DFT results

[PET-OMAD-S (machine-learned potential)] AgCdHgBSe4 in No. 82, +2% uniaxial strain along [100]: volume = 23 Å³/atom